At the HSE06 on r²SCAN+rVV10 geometries level, polar orthorhombic (Pca21) Hf0.5Zr0.5O2 with Ce on 9.38% of the cation sites (stress-free, one quasi-random Zr15Hf14Ce3O64 cell, uniform polarization reversal through the tetragonal structure) shows a computed band gap (at the transition state) of 4.03 eV.